Computed values

At the HSE06 on r²SCAN geometries level, an O atom (bonded to 2 In and 1 Ga at 1.82 to 2.23 Å) in amorphous InGaZnO4 of low density (5.24 g/cm³) (defect-free, quenched sample 3) (remark: such values missed their lab check; a learned potential made the glass; the sign means little, as η is near 1) shows a ¹⁷O quadrupole coupling C_Q (eQV_zz/h) of 4.86 MHz.